formula  space group  case  theory  remark  average electron effective mass [m_0]
C₂H₆Hg₂O₆S₂  C2/c, no. 15  -  LDA  -  0.64
Ca3Mg2Cu2P4  P-3m1  -  r²SCAN  -  0.54
Be₃CdHg₃S₇ (beryllium cadmium mercury sulfide)  R3m, no. 160  -  r²SCAN  -  0.16
BaSrGeAs2  P21  +1.5% biaxial strain in the (001) plane  GGA-PBEsol  -  0.47
BeZn3Se4  P-43m  +3% uniaxial strain along [001], other dimensions held  HSE  -  0.15
CrGe2F6  P-1  -  LDA+U  -  1.21
BaNiF6  R-3m  -  HSE  doubtful  2.10
LiBaOH  P4/nmm, no. 129  -  LDA  -  0.44
Cs₂KIrO₆ (cesium potassium iridium oxide)  Fm3̄m, no. 225  -  LDA  -  0.88
FeNb₂S₆ (iron niobium sulfide)  Cm, no. 8  +1.6% strain applied along the [010] axis  MS0  doubtful  0.52
GaSe₂ (gallium selenide)  P1, no. 1  +2.4% strain applied along the [100] axis  HSE  -  0.25
MgHgGe₂P₄  I4̄, no. 82  -  TM  doubtful  0.15